First-principles data

Compound; Symmetry; Theory; Average electron effective mass [mₑ]
Ba2 F2 O1; Ibam; r2SCAN; 0.52
I2 Ni1 Te1; P2₁/m; r2SCAN+U+rVV10; 0.79
Ag1 Ce1 Eu1 Se1 Te2; Cmcm; r2SCAN+rVV10; 1.50
Ba2 F10 Fe3; P2₁/c; r2SCAN+U; 8.00
Ga1 In1 Se3 Te1 Zn1; P1; r2SCAN+rVV10; 0.17
Ba1 O2; P2₁/c; r2SCAN; 4.30
B2 Cs2 Hf1 O6; R-3m; r2SCAN+rVV10; 0.88
SbBO3; Cc; r2SCAN+rVV10; 1.30
Br8 Ca1 Na3 Tl3; R-3m; r2SCAN+rVV10; 0.57
Sn1 Sr4 Te5; I4/mmm; r2SCAN+rVV10; 0.21
Cu5Mn2O2(PO4)4; C2; r2SCAN+U; 12.00
Tl2Pu2TiS6; C2/m; r2SCAN+rVV10; 1.60
Zn2AlAsO6; C2/c; r2SCAN; 0.32
β-Cu2P2O7; C2/m; r2SCAN; 7.90
Ag1 S3 Sr1 Y1; Cmcm; r2SCAN; 0.78
Ba1 O4 Rh2; Pmmn; r2SCAN; 1.30
Ac1 Mg2 N4 Ta1; Pmn2₁; r2SCAN; 0.48
C₉H₇ClN₂O₂; P-1; r2SCAN+rVV10; 5.30
F6 Ru1 Tl1 Zn1; Imma; r2SCAN; 49.00
Bi1 F11 La2; Ibam; r2SCAN; 1.20
Hg1 K2 Po4 Sn1; I-42m; r2SCAN+rVV10; 0.19
Rb3PaO4; P2/c; r2SCAN; 12.00
monoclinic NaSbS₂; C2/c; r2SCAN; 0.44
In1 Mn1 Te3 Y1; Pnma; r2SCAN+rVV10; 1.60